amorphous Al<sub>2</sub>O<sub>3</sub> surface at a coverage of 7.2 OH per nm², C atom (bonded to 3 H and C; 2.6 Å above the adsorbate-free surface's top heavy atom) of intact adsorbed Zr(NEtMe)4, coverage 0.45 per nm² by PBEsol ΔSCF on r2SCAN+rVV10 geometries (remark: not checked against measurements; one small patch, and a learned potential made the glass; the surface is metastable, as it has a lower form; at best metastable, as a reacted form is lower; a bond of the surface opens) → core-level C 1s binding-energy shift relative to C bonded to 3 H and C in gaseous Zr(NEtMe)4 -0.39 eV
(101) face of alpha-cristobalite SiO<sub>2</sub> carrying 4.9 hydroxyls per square nanometre as single silanols, C atom (in C7H17HfN2O2; bonded to 3 H and N; one of 2 alike) of the adsorbed product of the step O-Hf(NEtMe)3* + HCOOH → O-Hf(NEtMe)2(O2CH)* + HNEtMe (earlier: Hf(NEtMe)4 binds at O-H and loses NEtMe as HNEtMe), coverage 0.61 per nm² by PBEsol ΔSCF on r2SCAN+rVV10 geometries (remark: not checked against measurements; the product may have lower forms) → C 1s core-level shift (CLS) vs. C bonded to 3 H and N in gas-phase TEMAH, averaged over 4 such atoms -0.02 eV
hydroxylated monoclinic ZrO2(-111), with 4.5 bridging OH per nm², C atom (in C7H10NZr; bonded to 3 H and N) of the adsorbed product of the step O-Zr(C5H5)(NMe2)2* → O-Zr(C5H5)(NMeCH2)* + HNMe2 (earlier: ZrCp(NMe2)3 binds at O-H and loses NMe2 as HNMe2), coverage 0.75 per nm² by r2SCAN ΔSCF on r2SCAN+rVV10 geometries (remark: not checked against measurements; the product may have lower forms) → ΔBE(C 1s) relative to C bound to 3 H and N in CpZr(NMe2)3 vapor -0.75 eV, initial-state part of the C 1s shift (relative to C bonded to 3 H and N in gaseous ZrCp(NMe2)3) 0.31 eV, final-state (screening) part of the C 1s shift relative to C bonded to 3 H and N in gaseous ZrCp(NMe2)3 -1.06 eV
hydroxylated monoclinic HfO2(-111), with 2.3 terminal OH and 2.3 bridging OH per nm², C atom (in C12H30N4W; bonded to 3 H and C; 2.4 Å above the adsorbate-free surface's top heavy atom; one of 3 alike) of reacted W(NtBu)2(NMe2)2 (turned into C12H31N4OW (with OH from the slab, on Hf and O)), coverage 0.57 per nm² by r2SCAN ΔSCF on r2SCAN+rVV10 geometries (remark: not checked against measurements; other products may be lower) → core-level C 1s binding-energy shift (relative to C bonded to 3 H and C in gaseous W(NtBu)2(NMe2)2) -0.55 eV, initial-state part of the C 1s shift (relative to C bonded to 3 H and C in gaseous W(NtBu)2(NMe2)2) 0.36 eV, final-state (screening) part of the C 1s shift (relative to C bonded to 3 H and C in gaseous W(NtBu)2(NMe2)2) -0.91 eV